Computed values

Within ωB97M-V//ωB97X-D3(BJ), the product complex of the gas-phase ligand exchange TiF4 + Al(C2H5)3 → Ti(C2H5)F3 + Al(C2H5)2F (singlet) (remark: not checked against measurements) is found to have an enthalpy relative to the separated reactants at 298 K of -148.5 kJ mol⁻¹.